DFT results

r2SCAN meta-GGA gives monoclinic C5FeSe5 (C2/c) (remark: doubtful: it includes the strain energy of another functional's geometry) an energy of formation of 0.97 eV/atom.
MACE-MPA-0 (machine-learned potential) gives InAl3NAs3 (Pmm2) an energy of formation of -0.40 eV/atom.